Computed values

We ran r2SCAN on the (0 1 0) facet of InN₃Sc₂ (Pmmn, #59) (6.8 Å film) and found that its conduction band minimum below the vacuum level is 2.52 eV.

We ran LDA on the (0 0 1) facet of Al₁₂Si (Im-3, #204) (3.8 Å film) and found that its vacuum work function is 4.06 eV.

When the (1 0 0) facet of AlO₃V (P2₁/m, #11) (14.7 Å film) is calculated with PBEsol (remark: not the ground state), the vacuum work function is 4.59 eV.

We ran PBEsol on the (0 1 0) facet of Au₃O₄ (P2₁/c, #14) (13.6 Å film) and found that its vacuum work function is 6.50 eV.

We ran rev-vdW-DF2 on a 2D form of triclinic NbS₃ (1 layer) and found that its cleavage energy Ecl is 0.32 J/m^2.

We ran PBEsol+DMFT on Cu₂O₃Sr (Pmmn, #59) and found that its highest long-lived on-site d-electron moment in the paramagnetic (PM) phase is 0.791 Bohr magnetons and its maximum equal-time d-shell moment is 0.919 Bohr magnetons.

We ran PBEsol on a (100) surface slab of As₂BaNiTi (about 12 Å thick, with Zr for the outermost Ti) and found that its nearest-neighbor distance averaged over all atoms is 2.593 Å, its thickness between the outermost atoms is 10.22 Å and its nearest-neighbor distance between a substituted site and the rest of the film is 2.558 Å.

We ran PBEsol on fluorine substituting for oxygen (FO) (site 1 of 4) in K₂O₂Pb (P-1, #2) (1 in 16) (remark: doubtful: the result may have an error that comes from the set-up or the analysis) and found that its largest local magnetic moment (spin contribution) is 0.071 Bohr magnetons.

When N₅TiZr₄ (I4/m, #87) is calculated with LDA, the N(E) within ~0.2 eV of EF is 0.394 states/eV per atom.

We ran PET-OMat-S (machine-learned potential) on In substituting for Cd in cubic RbCdF3 (Pm-3m) (1 in 7) and found that its substitution energy is -0.33 eV.

When the (101) surface of Mg5Pt3 (I4/mcm) (11.7 Å film) is calculated with LDA (remark: doubtful), the N(E) within ~0.2 eV of EF is 0.412 states/eV per atom.

When tantalum substituting for vanadium (Ta(V)) in MAX-phase CGaV₂ (25% Ta) is calculated with r2SCAN, the unit cell dimension a is 2.977 Å, the c is 12.96 Å, the ⟨d⟩ from the doped site to its 3 NNs is 2.163 Å and the ΔV/V (per-atom volumes) is 5.548 %.

We ran SOGGA on the (0 1 0) facet of Al₅HfRh₆ (Cmmm, #65) (6.3 Å film) (remark: doubtful) and found that its N(E) within ~0.2 eV of EF is 0.712 states/eV per atom.

When Ca₂IrO₆Ru (C2/m, #12) is calculated with rMS-RPBEl, the reflectance R at λ = 589 nm is 19.39 %, the real part of the complex refractive index at 589 nm is 2.547, the extinction coefficient κ (λ = 589 nm) is 0.242, the real part of the complex refractive index at 193 nm is 2.151 and the extinction coefficient κ (λ = 193 nm) is 1.518.

We ran WC on S₂SeZn₃ (P3m1, #156) and found that its computed max. energy gap near EF is 1.454 eV and its computed energy gap between occupied and unoccupied states is 1.454 eV.

We ran HISS on the neutral arsenic vacancy (VAs) in AsMo₂P₃ (Cm, #8) (36-atom cell) and found that its N(E) within ~0.4 eV of EF is 0.157 states/eV per atom.